[r2SCAN on r2SCAN+rVV10 geometries] a Wulff-shaped particle of cubic P-43m HfO2, bare, from bulk and surface energies alone (remark: the same calculation in r2SCAN+rVV10 missed its lab check; rests on films that keep their phase only while their symmetry is held; rough under about 2 nm): equivalent sphere diameter below which it is more stable than the monoclinic (P21/c) phase (at that phase's density) = 1.2 nm
[HSE] ReBe2 (P63/mmc) (remark: not checked against measurements): ballistic-limit conductance per cross-sectional area, current crossing the (0001) plane = 0.876 ×10¹⁵ S/m², ballistic-limit conductance per cross-sectional area, current crossing the (10-10) plane = 0.715 ×10¹⁵ S/m², ballistic-limit conductance per cross-sectional area, current crossing the (11-20) plane = 0.716 ×10¹⁵ S/m², ballistic-limit conductance per cross-sectional area, current crossing the (10-11) plane = 0.773 ×10¹⁵ S/m², ballistic conductance per area, mean over all planes = 0.791 ×10¹⁵ S/m²
[BEEF-vdW on rescaled rev-vdW-DF2 geometries] substitutional Ni atom in the top layer of Rh(111) (remark: the same calculation in rev-vdW-DF2 missed its lab check on pure metals): formation energy of substitutional Ni with respect to elemental solid Rh and ferromagnetic bulk Ni = 0.08 eV, segregation energy relative to the equivalent site 4.3 Å below the surface (negative if this site is favored) = -0.19 eV
[HSE] zinc-blende SiGe (F-43m, no. 216), interstitial carbon, an ordered alloy, in its lowest form at each charge (remark: not checked against measurements): relaxation volume ΔV_rel of the 0 charge state = 9.3 Å^3, minimum dE_f/dε over defect orientations for biaxial tensile strain in the (001) plane, charge state 0 = -150 meV/%, biaxial strain coefficient of the defect formation energy ((001) plane, tensile positive), highest value over all orientations, charge state 0 = 109 meV/%, strain sensitivity of the defect formation energy under [110] uniaxial tensile stress, signed minimum over orientations (q = 0) = -72 meV/%, maximum ∂E_form/∂ε over orientations, uniaxial tension along [110] with lateral relaxation, charge state 0 = 105 meV/%